Calculated properties

TASK on r2SCAN+rVV10 geometries predicts that arsenic-doped 2H-MoSe2 (P63/mmc) at a doping level of 5.0×10²⁰ atoms/cm³ (1.56% Se-site substitution) (bulk layered crystal, periodic array of neutral dopants, at the undoped r2SCAN+rVV10 lattice, no spin-orbit coupling) (remark: not checked against measurements) has an energy of the conduction valley at 0.25 of the way from K to H relative to the band edge (undoped host) of 0.033 eV, a change on doping in the energy of the conduction valley at 0.25 of the way from K to H relative to the band edge of -0.001 eV, a depth of the valence valley at K below the valence band edge (undoped host) of 0.330 eV and a change on doping in the depth of the valence valley at K below the valence band edge of -0.034 eV.

HSE06 on r2SCAN+rVV10 geometries gives 2H-WS2 (P63/mmc) with 12.5% of the W atoms replaced by Ta (2.3×10²¹ cm⁻³) (bulk layered crystal, periodic array of neutral dopants, at the undoped r2SCAN+rVV10 lattice, no spin-orbit coupling) (remark: not checked against measurements) an energy of the conduction valley at 0.25 of the way from K to H relative to the band edge (undoped host) of 0.125 eV.

TASK on r2SCAN+rVV10 geometries predicts that arsenic-doped 2H-WS2 (P63/mmc) at a doping level of 5.7×10²⁰ atoms/cm³ (1.56% S-site substitution) (bulk layered crystal, periodic array of neutral dopants, at the undoped r2SCAN+rVV10 lattice, no spin-orbit coupling) (remark: not checked against measurements) has an energy of the conduction valley at 0.25 of the way from K to H relative to the band edge (undoped host) of 0.022 eV and a change on doping in the energy of the conduction valley at 0.25 of the way from K to H relative to the band edge of 0.018 eV.

TASK on r2SCAN+rVV10 geometries predicts that 2H-WSe2 (P63/mmc) with As on 2.08% of the Se sites (6.7×10²⁰ cm⁻³) (bulk layered crystal, periodic array of neutral dopants, at the undoped r2SCAN+rVV10 lattice, no spin-orbit coupling) (remark: not checked against measurements) has an energy of the conduction valley at 0.25 of the way from K to H relative to the band edge (undoped host) of 0.096 eV, a change on doping in the energy of the conduction valley at 0.25 of the way from K to H relative to the band edge of 0.001 eV, a depth of the valence valley at K below the valence band edge (undoped host) of 0.222 eV and a change on doping in the depth of the valence valley at K below the valence band edge of -0.020 eV.

r2SCAN on r2SCAN+rVV10 geometries gives 2H-WS2 (P63/mmc) with 6.25% of the S atoms replaced by Cl (2.3×10²¹ cm⁻³) (bulk layered crystal, periodic array of neutral dopants, at the undoped r2SCAN+rVV10 lattice, no spin-orbit coupling) (remark: not checked against measurements) an energy of the conduction valley at 0.25 of the way from K to H relative to the band edge (undoped host) of 0.168 eV and a change on doping in the energy of the conduction valley at 0.25 of the way from K to H relative to the band edge of 0.199 eV.

TASK on r2SCAN+rVV10 geometries predicts that nitrogen-doped 2H-WS2 (P63/mmc) at a doping level of 5.7×10²⁰ atoms/cm³ (1.56% S-site substitution) (bulk layered crystal, periodic array of neutral dopants, at the undoped r2SCAN+rVV10 lattice, no spin-orbit coupling) (remark: not checked against measurements) has an energy of the conduction valley at 0.25 of the way from K to H relative to the band edge (undoped host) of 0.023 eV and a change on doping in the energy of the conduction valley at 0.25 of the way from K to H relative to the band edge of -0.065 eV.

TASK on r2SCAN+rVV10 geometries gives 2H-WS2 (P63/mmc) with V on 2% of the W sites (3.7×10²⁰ cm⁻³) (bulk layered crystal, periodic array of neutral dopants, at the undoped r2SCAN+rVV10 lattice, no spin-orbit coupling) (remark: not checked against measurements) an energy of the conduction valley at 0.25 of the way from K to H relative to the band edge (undoped host) of 0.022 eV and a change on doping in the energy of the conduction valley at 0.25 of the way from K to H relative to the band edge of -0.015 eV.